Computed values

crystal & symmetry & system & theory & remark & result & lab value \\
\hline
LiOH & R3m & -4.5% uniaxial strain along [0001] & GW (G0W0 from PBE) & - & computed lowest direct band-gap energy E$_{dir}$ 7.793 eV & - \\
Be$_{3}$CaO$_{4}$ & I-42m & - & GGA-PBE & - & lowest zone-center optical phonon frequency (negative if imaginary) 240.7 cm-1 & - \\
CaC$_{2}$ (calcium carbide) & R-3m & - & DFT-LDA & doubtful: it includes the strain energy of another functional's geometry & heat of formation 0.2 eV atom⁻¹ & CaC2 (α): formation enthalpy -62.8 kJ/mol, or -0.217 eV/atom (298 K) \\
Cd6ZnSTe6 & Cm & +1% biaxial strain in the (100) plane & GGA-PBE & - & computed bandgap 0.7 eV & - \\